Crystal  Symmetry  Case  Method  Remark  Result
FePt2Ni  P4/mmm  (110) surface, 3.8 Å film  PBE  -  DOS near E_F (about ±0.2 eV) 1.333 states/eV per atom; spin polarisation in the vicinity of the Fermi level -63.16 %; largest local spin magnetic moment μ_spin 3.193 Bohr magnetons
NiPS3  C2/m  sheet, 2 layers  LDA  not the ground state  DOS near E_F (about ±0.2 eV) 0.645 states/eV per atom; largest local spin magnetic moment μ_spin 0.000 Bohr magnetons
NbTa2P3  -  thin (10-10)-oriented layer, thickness ≈ 10 Å, indexed as {11-20} in the underlying hexagonal cell  LDA  -  DOS near E_F (about ±0.2 eV) 0.491 states/eV per atom
VTi3ZrN5  I4mm, tetragonal  (110) slab, t_film = 4.3 Å  PBE  -  DOS near E_F (about ±0.2 eV) 0.621 states/eV per atom; spin polarisation in the vicinity of the Fermi level 12.94 %; largest local spin magnetic moment μ_spin 0.381 Bohr magnetons
AgTi2  I4/mmm, tetragonal  (001) slab, t_film = 17.9 Å  r2SCAN+rVV10  -  DOS near E_F (about ±0.2 eV) 1.149 states/eV per atom
BaSi2  -  (11-20) film, about 10 Å thick, with Sr for the outermost Ba  WC  -  DOS near E_F (about ±0.2 eV) 0.340 states/eV per atom
VCoAg  Imm2  (100) surface, 6.0 Å film  PBEsol  doubtful  DOS near E_F (about ±0.2 eV) 1.514 states/eV per atom
Ru2TiTa  P4/mmm, tetragonal  -  PBEsol  -  DOS near E_F (about ±0.2 eV) 0.775 states/eV per atom; average electron speed at the Fermi level 3.147 10⁵ m/s
WRuN2  P3m1, trigonal  (11-20) slab, t_film = 5.6 Å  PBE  -  DOS near E_F (about ±0.2 eV) 0.653 states/eV per atom
Ta3Ge4Si2  C2, monoclinic  (001) slab, t_film = 6.7 Å  PBEsol  -  DOS near E_F (about ±0.2 eV) 0.889 states/eV per atom
CuPt  R-3m, rhombohedral  -  r2SCAN  -  DOS near E_F (about ±0.2 eV) 0.463 states/eV per atom; average electron speed at the Fermi level 7.142 10⁵ m/s
CdI2-type TiTe2  -  -  LDA  -  DOS near E_F (about ±0.2 eV) 0.466 states/eV per atom; average electron speed at the Fermi level 4.617 10⁵ m/s